{"compound": "Co₇FeNi₂", "space_group": "#2", "method": "r²SCAN", "Fe 3d orbital occupancy per atom": 6.7, "DOS-weighted average of E − EF over occupied Fe 3d states [eV]": -3.14, "Co 3d orbital occupancy per atom": 7.8, "DOS-weighted average of E − EF over occupied Co 3d states [eV]": -2.89, "Ni 3d orbital occupancy per atom": 8.8, "DOS-weighted average of E − EF over occupied Ni 3d states [eV]": -2.42}